* ZnO, Ag on the Zn site next to N on the O site, charge 0, spin 1, about C1 symmetry, nucleus: Zn with 3 O at 1.95 to 1.98 Å and 1 N at 1.97 Å, 1.97 Å from the atom with the most spin: r2SCAN on HSE06 geometries (remark: the ground state is unsure) quadrupole coupling eQVzz/h of ⁶⁷Zn 6.09 MHz, net spin on the atom (in its Voronoi cell) 0.029 electrons